At the DFT-r2SCAN level, GaAuHf (P-6m2) shows a resistivity times mean free path along worst axis of 39.1 ×10⁻¹⁶ Ω m².
According to DFT-r2SCAN, GaY2Se (R-3m) has a resistivity times mean free path along worst axis of 46.2 ×10⁻¹⁶ Ω m².
According to DFT-r2SCAN, FeNi5Pt2 (I4/mmm) has a resistivity times mean free path along worst axis of 12.9 ×10⁻¹⁶ Ω m² and a spin polarisation of current of 60 %.
According to DFT-r2SCAN, InAuHfMg (P4mm) has a resistivity times mean free path along worst axis of 14.2 ×10⁻¹⁶ Ω m².
At the r2SCAN+rVV10 level, Y4SbTe2S (P2/m) shows a resistivity times mean free path along worst axis of 38.4 ×10⁻¹⁶ Ω m².
At the DFT-r2SCAN level, GaIrV (Cmcm) shows a resistivity times mean free path along worst axis of 43.3 ×10⁻¹⁶ Ω m².
At the DFT-r2SCAN level, CuAg2GeSe4 (I-4) shows a resistivity times mean free path along worst axis of 29.8 ×10⁻¹⁶ Ω m².
According to DFT-r2SCAN, SnZn2BaSi (I4mm) has a resistivity times mean free path along worst axis of 46.1 ×10⁻¹⁶ Ω m².
At the DFT-r2SCAN level, PtPd6Mg5 (Immm) shows a resistivity times mean free path along worst axis of 20.3 ×10⁻¹⁶ Ω m².
At the DFT-r2SCAN level, NiLaAs2 (Cmcm) shows a resistivity times mean free path along worst axis of 60.6 ×10⁻¹⁶ Ω m².
At the DFT-r2SCAN level, Au12Y2Si7 (P-3) shows a resistivity times mean free path along worst axis of 33.5 ×10⁻¹⁶ Ω m².
At the r2SCAN+rVV10 level, Bi4TiHf (I422) shows a resistivity times mean free path along worst axis of 49.8 ×10⁻¹⁶ Ω m².